Computed values

DFT (r2SCAN) gives Sm2GeO5 (space group C2/c) a density of 6.34 g/cm³ and an energy above competing phases of 6 meV/atom.
DFT (r2SCAN) gives Cs6Rb3AuO (space group Ama2) a density of 2.54 g/cm³, an energy above competing phases of 45 meV/atom, a cohesive energy of 1.50 eV/atom and a states at Fermi level of 0.34 per eV per atom.
DFT (r2SCAN) predicts that Sc4Nb5C4N5 (space group I4mm) has a density of 6.28 g/cm³, an energy above competing phases of 41 meV/atom, a cohesive energy of 7.09 eV/atom and a states at Fermi level of 0.20 per eV per atom.
DFT (r2SCAN) predicts that Ti3Cu (space group P4/mmm) has a density of 5.37 g/cm³, a cohesive energy of 4.47 eV/atom and a states at Fermi level of 0.601 per eV per atom.